{"formula": "K₂SnBr₆", "sg": "P4/mnc", "xc": "r²SCAN+rVV10", "mass density [g/cm3]": 3.93, "observed": "K2SnBr6 (phase not stated): density = 3.783 g/cm³"}
{"formula": "BaZn2InSn", "sg": "P4/nmm", "xc": "r2SCAN", "mass density [g/cm3]": 6.56}